First-principles data

Within r²SCAN, a (11-20)-oriented surface of rhombohedral Y4C2Te (R-3m) (film 3.7 angstroms in thickness) is found to have a density of states within about 0.2 eV of the Fermi level of 0.479 states/eV per atom. A (10-10)-oriented surface of trigonal Ni3Au2CuSn6 (P-3m1) (film 10.6 angstroms in thickness) was studied in r²SCAN, where its density of states within about 0.2 eV of the Fermi level equals 0.511 states/eV per atom.